Calculated properties

Formula; Symmetry; System; Theory; Remark; Result
ordered Mg₀.₂₅Zn₀.₇₅Se; P-43m; Au atom occupying a Mg lattice site, an ordered alloy; DD-RSH-CAM; this method missed its lab check on levels; "zero phonon line (electron capture at charge 0) 2.20 eV; relaxation energy (electron capture at charge 0) 0.31 eV; mean phonon energy (electron capture at charge 0) 21 meV; lower bound on the Huang Rhys factor (electron capture at charge 0) 14.5; classical barrier to nonradiative capture (electron capture at charge 0) 2.91 eV; emission peak if radiative (electron capture at charge 0) 1.89 eV"
ordered In₀.₂₅Al₀.₇₅P; P-43m; Pd in an interstitial position, an ordered alloy; r2SCAN with HSE06 band edges; a lower state may be missing; "zero phonon line (electron capture at charge +1) 2.11 eV; relaxation energy (electron capture at charge +1) 0.21 eV; mean phonon energy (electron capture at charge +1) 34 meV; lower bound on the Huang Rhys factor (electron capture at charge +1) 6.2; classical barrier to nonradiative capture (electron capture at charge +1) 4.40 eV; emission width at 300 K (electron capture at charge +1) 0.26 eV"
zinc-blende cadmium telluride; -; Sb atom occupying a Te lattice site; HSE06 hybrid DFT; not checked against measurements; "zero phonon line (electron capture at charge 0) 1.16 eV; relaxation energy (electron capture at charge 0) 0.26 eV; mean phonon energy (electron capture at charge 0) 16 meV; lower bound on the Huang Rhys factor (electron capture at charge 0) 16.0; classical barrier to nonradiative capture (electron capture at charge 0) 0.79 eV; emission peak if radiative (electron capture at charge 0) 0.90 eV"
zircon-type hafnium silicate; -; Ni atom occupying a Si lattice site; r2SCAN with HSE06 band edges; this method missed its lab check on levels; "zero phonon line (hole capture at charge -2) 3.84 eV; relaxation energy (hole capture at charge -2) 0.92 eV; mean phonon energy (hole capture at charge -2) 80 meV; lower bound on the Huang Rhys factor (hole capture at charge -2) 11.4; classical barrier to nonradiative capture (hole capture at charge -2) 2.34 eV; emission width at 300 K (hole capture at charge -2) 0.67 eV"
Al7BN8; Cm; Cd on Al's site, an ordered alloy, on the 4b site with 4 N neighbours at a mean 1.90 Å; r2SCAN with HSE06 band edges; this method missed its lab check on levels; "zero phonon line (electron capture at charge 0) 3.85 eV; relaxation energy (electron capture at charge 0) 0.38 eV; mean phonon energy (electron capture at charge 0) 92 meV; lower bound on the Huang Rhys factor (electron capture at charge 0) 4.1; classical barrier to nonradiative capture (electron capture at charge 0) 7.88 eV; emission width at 300 K (electron capture at charge 0) 0.45 eV"
cubic dysprosium oxide; -; Ce atom occupying a Dy lattice site, on the 8a site with 6 O neighbours at a mean 2.28 Å; r2SCAN with HSE06 band edges; not checked against measurements; "zero phonon line (hole capture at charge 0) 3.42 eV; relaxation energy (hole capture at charge 0) 1.08 eV; mean phonon energy (hole capture at charge 0) 62 meV; lower bound on the Huang Rhys factor (hole capture at charge 0) 17.5; classical barrier to nonradiative capture (hole capture at charge 0) 1.27 eV; emission width at 300 K (hole capture at charge 0) 0.67 eV"
wurtzite beryllium oxide; P6₃mc; Ir atom occupying a Be lattice site; HSE06 hybrid DFT; -; "zero phonon line (hole capture at charge -1) 5.56 eV; relaxation energy (hole capture at charge -1) 1.24 eV; mean phonon energy (hole capture at charge -1) 90 meV; classical barrier to nonradiative capture (hole capture at charge -1) 3.74 eV; emission peak if radiative (hole capture at charge -1) 4.32 eV; emission width at 300 K (hole capture at charge -1) 0.81 eV"
ferroelectric LiNbO3; R3c; Ba on Li's site; DD-RSH-CAM; this method missed its lab check on levels; "zero phonon line (hole capture at charge 0) 5.21 eV; relaxation energy (hole capture at charge 0) 1.05 eV; mean phonon energy (hole capture at charge 0) 89 meV; lower bound on the Huang Rhys factor (hole capture at charge 0) 11.9; classical barrier to nonradiative capture (hole capture at charge 0) 4.09 eV; emission peak if radiative (hole capture at charge 0) 4.15 eV"
cubic lanthanum oxide; Ia-3; Ti in an interstitial position; r2SCAN with HSE06 band edges; "a lower state may be missing; an unsure finite-size correction"; "zero phonon line (hole capture at charge +3) 3.04 eV; relaxation energy (hole capture at charge +3) 1.06 eV; mean phonon energy (hole capture at charge +3) 63 meV; lower bound on the Huang Rhys factor (hole capture at charge +3) 16.8; classical barrier to nonradiative capture (hole capture at charge +3) 0.92 eV; emission width at 300 K (hole capture at charge +3) 0.67 eV"
YAl₃N₄; Cm; Ce atom occupying an Al lattice site, an ordered alloy, on the 2a site with 4 N neighbours at a mean 1.96 Å; r2SCAN with HSE06 band edges; not checked against measurements; "zero phonon line (hole capture at charge 0) 1.96 eV; relaxation energy (hole capture at charge 0) 0.54 eV; mean phonon energy (hole capture at charge 0) 68 meV; lower bound on the Huang Rhys factor (hole capture at charge 0) 8.0; classical barrier to nonradiative capture (hole capture at charge 0) 0.93 eV; emission width at 300 K (hole capture at charge 0) 0.49 eV"
Pb2ZrTiO6; R3m; Re on Ti's site; r2SCAN with HSE06 band edges; a charge may not be stable; "zero phonon line (hole capture at charge +1) 2.01 eV; relaxation energy (hole capture at charge +1) 0.81 eV; mean phonon energy (hole capture at charge +1) 82 meV; classical barrier to nonradiative capture (hole capture at charge +1) 0.44 eV; emission width at 300 K (hole capture at charge +1) 0.63 eV"
zinc-blende ZnSe; F-43m; Rh on Zn's site; HSE06 hybrid DFT; -; "zero phonon line (hole capture at charge -1) 1.85 eV; relaxation energy (hole capture at charge -1) 0.40 eV; mean phonon energy (hole capture at charge -1) 17 meV; lower bound on the Huang Rhys factor (hole capture at charge -1) 23.0; classical barrier to nonradiative capture (hole capture at charge -1) 1.33 eV; emission peak if radiative (hole capture at charge -1) 1.46 eV"
α-niobium dioxide; -; P atom occupying an O lattice site, on the 16f site with 3 Nb neighbours at a mean 2.04 Å; DD-RSH-CAM; "a charge may not be stable; this method missed its lab check on levels"; "zero phonon line (hole capture at charge -1) 1.15 eV; relaxation energy (hole capture at charge -1) 0.71 eV; classical barrier to nonradiative capture (hole capture at charge -1) 0.07 eV"
ordered AlSb₀.₅As₀.₅; P-4m2; Ge atom occupying a Sb lattice site, an ordered alloy; DD-RSH-CAM; "not converged with the cell's size; this method missed its lab check on levels"; "zero phonon line (electron capture at charge 0) 1.13 eV; relaxation energy (electron capture at charge 0) 0.25 eV; mean phonon energy (electron capture at charge 0) 37 meV; lower bound on the Huang Rhys factor (electron capture at charge 0) 6.8; classical barrier to nonradiative capture (electron capture at charge 0) 0.76 eV; emission peak if radiative (electron capture at charge 0) 0.88 eV"
ordered Mg₀.₅Zn₀.₅O; Pmc2₁; W atom occupying a Zn lattice site, an ordered alloy; r2SCAN with HSE06 band edges; an unsure finite-size correction; "zero phonon line (hole capture at charge +2) 1.96 eV; relaxation energy (hole capture at charge +2) 1.08 eV; mean phonon energy (hole capture at charge +2) 73 meV; lower bound on the Huang Rhys factor (hole capture at charge +2) 14.8; classical barrier to nonradiative capture (hole capture at charge +2) 0.18 eV; emission width at 300 K (hole capture at charge +2) 0.70 eV"
boron nitride; F-43m; Br atom occupying a N lattice site; DD-RSH-CAM; -; "zero phonon line (hole capture at charge +1) 5.09 eV; relaxation energy (hole capture at charge +1) 1.09 eV; mean phonon energy (hole capture at charge +1) 110 meV; lower bound on the Huang Rhys factor (hole capture at charge +1) 9.9; classical barrier to nonradiative capture (hole capture at charge +1) 3.68 eV; emission peak if radiative (hole capture at charge +1) 4.00 eV"
stibnite (antimony trisulfide); -; Al atom occupying a Sb lattice site, on the 4c site with 5 S neighbours at a mean 2.70 Å; r2SCAN+rVV10 with HSE06 band edges; a lower state may be missing; "zero phonon line (hole capture at charge -2) 1.34 eV; relaxation energy (hole capture at charge -2) 0.61 eV; mean phonon energy (hole capture at charge -2) 13 meV; lower bound on the Huang Rhys factor (hole capture at charge -2) 45.1; classical barrier to nonradiative capture (hole capture at charge -2) 0.22 eV; emission width at 300 K (hole capture at charge -2) 0.42 eV"
ordered Ga₀.₁₂₅Al₀.₈₇₅N; Cm; B atom occupying a Ga lattice site, an ordered alloy; DD-RSH-CAM; -; "zero phonon line (electron capture at charge +1) 4.71 eV; relaxation energy (electron capture at charge +1) 1.33 eV; mean phonon energy (electron capture at charge +1) 62 meV; lower bound on the Huang Rhys factor (electron capture at charge +1) 21.4; classical barrier to nonradiative capture (electron capture at charge +1) 2.14 eV; emission peak if radiative (electron capture at charge +1) 3.38 eV"
ceria (CeO2); Fm-3m; interstitial K; HSE06 hybrid DFT; "a lower state may be missing; this method missed its lab check on levels"; "zero phonon line (hole capture at charge 0) 2.94 eV; relaxation energy (hole capture at charge 0) 0.81 eV; mean phonon energy (hole capture at charge 0) 63 meV; lower bound on the Huang Rhys factor (hole capture at charge 0) 12.9; classical barrier to nonradiative capture (hole capture at charge 0) 1.40 eV; emission peak if radiative (hole capture at charge 0) 2.13 eV"
orthorhombic tantalum(V) nitride; -; vanadium atom occupying a Ta lattice site, on the 8f site with 6 N neighbours at a mean 2.09 Å; HSE06 hybrid DFT; this method missed its lab check on levels; "zero phonon line (hole capture at charge -1) 1.41 eV; relaxation energy (hole capture at charge -1) 0.68 eV; mean phonon energy (hole capture at charge -1) 71 meV; lower bound on the Huang Rhys factor (hole capture at charge -1) 9.6; classical barrier to nonradiative capture (hole capture at charge -1) 0.20 eV; emission peak if radiative (hole capture at charge -1) 0.73 eV"
Zn4SeS3; P-43m; Bi on Zn's site, an ordered alloy; HSE06 hybrid DFT; -; "zero phonon line (hole capture at charge 0) 2.24 eV; relaxation energy (hole capture at charge 0) 0.61 eV; mean phonon energy (hole capture at charge 0) 19 meV; lower bound on the Huang Rhys factor (hole capture at charge 0) 31.8; classical barrier to nonradiative capture (hole capture at charge 0) 1.09 eV; emission peak if radiative (hole capture at charge 0) 1.63 eV"
normal spinel magnesium aluminate; -; Li atom occupying an Al lattice site; HSE06 hybrid DFT; -; "zero phonon line (electron capture at charge -1) 5.38 eV; relaxation energy (electron capture at charge -1) 1.31 eV; mean phonon energy (electron capture at charge -1) 75 meV; lower bound on the Huang Rhys factor (electron capture at charge -1) 17.6; classical barrier to nonradiative capture (electron capture at charge -1) 3.15 eV; emission peak if radiative (electron capture at charge -1) 4.06 eV"
MgZn7Se8; F-43m; P on Mg's site, an ordered alloy; HSE06 hybrid DFT; -; "zero phonon line (hole capture at charge 0) 1.69 eV; relaxation energy (hole capture at charge 0) 0.88 eV; mean phonon energy (hole capture at charge 0) 11 meV; lower bound on the Huang Rhys factor (hole capture at charge 0) 82.2; classical barrier to nonradiative capture (hole capture at charge 0) 0.19 eV; emission peak if radiative (hole capture at charge 0) 0.81 eV"
ordered Hf₀.₅Zr₀.₅O₂; P2₁; K atom occupying a Zr lattice site, an ordered alloy; r2SCAN with HSE06 band edges + a polaron self-interaction correction; -; "zero phonon line (electron capture at charge -2) 4.03 eV; relaxation energy (electron capture at charge -2) 1.33 eV; mean phonon energy (electron capture at charge -2) 63 meV; lower bound on the Huang Rhys factor (electron capture at charge -2) 21.2; classical barrier to nonradiative capture (electron capture at charge -2) 1.37 eV; emission width at 300 K (electron capture at charge -2) 0.74 eV"
luzonite-type Ga₀.₇₅Al₀.₂₅As; -; C atom occupying an Al lattice site, an ordered alloy; DD-RSH-CAM; "a charge may not be stable; this method missed its lab check on levels"; "zero phonon line (hole capture at charge 0) 1.26 eV; relaxation energy (hole capture at charge 0) 0.17 eV; mean phonon energy (hole capture at charge 0) 27 meV; lower bound on the Huang Rhys factor (hole capture at charge 0) 6.2; classical barrier to nonradiative capture (hole capture at charge 0) 1.78 eV; emission peak if radiative (hole capture at charge 0) 1.10 eV"
ScAl7N8; Cm; Sr on Al's site, an ordered alloy, on the 2a site with 4 N neighbours at a mean 1.91 Å; DD-RSH-CAM; this method missed its lab check on levels; "zero phonon line (electron capture at charge 0) 4.10 eV; relaxation energy (electron capture at charge 0) 0.82 eV; mean phonon energy (electron capture at charge 0) 73 meV; lower bound on the Huang Rhys factor (electron capture at charge 0) 11.2; classical barrier to nonradiative capture (electron capture at charge 0) 3.31 eV; emission peak if radiative (electron capture at charge 0) 3.28 eV"
zinc-blende boron arsenide; -; Pt atom occupying a B lattice site; r2SCAN with HSE06 band edges; -; "zero phonon line (electron capture at charge +1) 1.19 eV; relaxation energy (electron capture at charge +1) 0.13 eV; mean phonon energy (electron capture at charge +1) 50 meV; lower bound on the Huang Rhys factor (electron capture at charge +1) 2.5; classical barrier to nonradiative capture (electron capture at charge +1) 2.25 eV; emission width at 300 K (electron capture at charge +1) 0.22 eV"
ordered GeSe₀.₇₅S₀.₂₅; P-1; W atom occupying a Ge lattice site, an ordered alloy, on the 2i site with 1 S + 2 Se neighbours at a mean 2.53 Å; r2SCAN+rVV10 with HSE06 band edges; a charge may not be stable; "zero phonon line (hole capture at charge -1) 0.84 eV; relaxation energy (hole capture at charge -1) 0.24 eV; mean phonon energy (hole capture at charge -1) 25 meV; lower bound on the Huang Rhys factor (hole capture at charge -1) 9.6; classical barrier to nonradiative capture (hole capture at charge -1) 0.38 eV; emission width at 300 K (hole capture at charge -1) 0.27 eV"
YAG (YAG); -; Ce atom occupying an Y lattice site; DD-RSH-CAM; not checked against measurements; "zero phonon line (hole capture at charge 0) 4.20 eV; relaxation energy (hole capture at charge 0) 1.27 eV; mean phonon energy (hole capture at charge 0) 74 meV; lower bound on the Huang Rhys factor (hole capture at charge 0) 17.3; classical barrier to nonradiative capture (hole capture at charge 0) 1.68 eV; emission peak if radiative (hole capture at charge 0) 2.93 eV"
Ga7AlAs8; F-43m; C on Al's site, an ordered alloy; r2SCAN with HSE06 band edges; "a charge may not be stable; this method missed its lab check on levels"; "zero phonon line (hole capture at charge 0) 1.00 eV; relaxation energy (hole capture at charge 0) 0.10 eV; mean phonon energy (hole capture at charge 0) 26 meV; lower bound on the Huang Rhys factor (hole capture at charge 0) 3.8; classical barrier to nonradiative capture (hole capture at charge 0) 2.11 eV; emission width at 300 K (hole capture at charge 0) 0.17 eV"
zirconium silicate; I4₁/amd; Co in an interstitial position; DD-RSH-CAM; "a lower state may be missing; this method missed its lab check on levels"; "zero phonon line (hole capture at charge +1) 5.23 eV; relaxation energy (hole capture at charge +1) 1.15 eV; mean phonon energy (hole capture at charge +1) 74 meV; lower bound on the Huang Rhys factor (hole capture at charge +1) 15.5; classical barrier to nonradiative capture (hole capture at charge +1) 3.62 eV; emission peak if radiative (hole capture at charge +1) 4.08 eV"
rhombohedral bismuth telluride; R-3m; vanadium atom occupying a Bi lattice site; HSE06 hybrid DFT; this method missed its lab check on levels; "zero phonon line (electron capture at charge 0) 0.70 eV; relaxation energy (electron capture at charge 0) 0.18 eV; mean phonon energy (electron capture at charge 0) 13 meV; lower bound on the Huang Rhys factor (electron capture at charge 0) 13.7; classical barrier to nonradiative capture (electron capture at charge 0) 0.38 eV; emission peak if radiative (electron capture at charge 0) 0.52 eV"